Calculations on a neutral vacancy on the palladium sublattice (VPd) (site 1 of 7) in orthorhombic Pt3Pd13 (Amm2, no. 38) (32-atom cell, Pd-rich growth conditions) with r²SCAN (remark: doubtful) yield a formation energy of 1.3 eV. With PET-MAD-S 1.6 (machine-learned potential), we obtain for neutral interstitial tin (Sn(i)) in hexagonal Zr5Sn3S (P63/mcm, no. 193) (36-atom supercell, elemental reference states) a formation energy of 5.2 eV. Calculations on a neutral vacancy on the germanium sublattice (VGe) in rhombohedral HfGe3Si2N8 (R3m, no. 160) (28-atom supercell, elemental reference states) with BEEF-vdW (remark: doubtful: it includes the strain energy of another functional's geometry) yield a formation energy of 3.6 eV. Calculations on a neutral vacancy on the sulfur sublattice (VS) (next to 1 Hf and 2 Zr) in a sheet of HfZr2S3Se3 (27-atom supercell, elemental reference states) with r²SCAN (remark: doubtful) yield a formation energy of 3.8 eV. With GGA-PBEsol, we obtain for a neutral Ir vacancy (next to 4 Ir, 4 W and 4 Zn) in W2Ir3Zn (P4/mmm) (24-atom cell, from the pure elements) a formation energy of 2.5 eV. Calculations on a neutral Ge vacancy in SnGe4SiN8 (I-4) (28-atom cell, from the pure elements) with TM (remark: doubtful: it includes the strain energy of another functional's geometry) yield a formation energy of 7.5 eV. Calculations on a neutral vacancy on the copper sublattice (VCu) in tetragonal Pd2CuIn (P4/mmm, no. 123) (32-atom supercell, elemental reference states) with HSE (remark: doubtful: it includes the strain energy of another functional's geometry) yield a formation energy of 1.0 eV. Calculations on neutral interstitial antimony (Sb(i)) in trigonal InSbCl6 (P312, no. 149) (24-atom supercell, elemental reference states) with r2SCAN+D3(BJ) yield a formation energy of 2.0 eV. Calculations on a neutral vacancy on the nitrogen sublattice (VN) (next to 1 Cr, 1 Ti and 4 Zr) in tetragonal Zr2Ti2CrN5 (I4/mmm, no. 139) (50-atom supercell, elemental reference states) with HSE (remark: doubtful: it includes the strain energy of another functional's geometry) yield a formation energy of 2.8 eV. Calculations on a neutral vacancy on the sulfur sublattice (VS) (6-fold site) in beta-CsBiS2 (32-atom supercell, elemental reference states) with MACE-MPA-0+D3(BJ) (machine-learned potential) yield a formation energy of 1.8 eV. Calculations on a neutral vacancy on the sulfur sublattice (VS) (site 3 of 8) in monoclinic ordered Cd0.375Hg0.5Zn0.125S (Pm, no. 6) (32-atom supercell, elemental reference states) with LDA (remark: doubtful: it includes the strain energy of another functional's geometry) yield a formation energy of 2.7 eV. Calculations on a neutral vacancy on the vanadium sublattice (v(V)) (site 2 of 2) in trigonal TiV2MoN4 (P3m1, no. 156) (32-atom supercell, elemental reference states) with PET-MAD-S 1.6 (machine-learned potential) yield a formation energy of 2.5 eV. With SevenNet-0 (machine-learned potential), we obtain for a neutral scandium antisite on the barium site (ScBa) in rhombohedral BaScB2O6 (R-3, no. 148) (40-atom supercell, elemental reference states) a formation energy of -0.4 eV. With r2SCAN+D3(BJ)-ATM, we obtain for a neutral Te vacancy in WMoS3Te (R3m) (54-atom cell, from the pure elements) a formation energy of 1.1 eV. With r2SCAN+D3(BJ), we obtain for a neutral vacancy on the indium sublattice (VIn) (site 4 of 4) in orthorhombic In4Al2P3As3 (Pmm2, no. 25) (24-atom supercell, elemental reference states) a formation energy of 3.2 eV. Calculations on a neutral vacancy on the sulfur sublattice (VS) in rhombohedral ordered SnS0.5Se0.5 (R3m, no. 160) (28-atom supercell, elemental reference states) with HSE (remark: doubtful: it includes the strain energy of another functional's geometry) yield a formation energy of 2.1 eV.